First-principles data

## ordered GaSe$_{0.25}$S$_{0.75}$, atomically thin sheet, in-plane uniaxial ε = -0.8%, ⊥ shortest lattice translation
r2SCAN meta-GGA results
transverse strain in the plane: 0.197 %